Calculated properties

HSE06 hybrid DFT gives CaLaPrZn [I4/mmm] a density of electronic states g(E) within roughly 0.4 eV on either side of the Fermi level of 0.776 states/eV per atom, a spin polarization near the Fermi level of 14.94 % and a largest on-site spin moment of 2.070 μB.
HSE12s gives AuCuTlRbI4 [C2] (-1% [100] uniaxial strain) a lowest ω_opt(Γ) (< 0 if imaginary) of 19.70 cm-1.